Calculated properties

[DFT-r2SCAN] CaLa2Ni4In2 in C2/m: Ca-3d N(EF) per eV per Ca atom = 0.26, La-5d N(EF) per eV per La atom = 0.84, La-4f N(EF) per eV per La atom = 0.068, Ni-3d N(EF) per eV per Ni atom = 0.56, In-5s N(EF) per eV per In atom = 0.036, In-5p N(EF) per eV per In atom = 0.57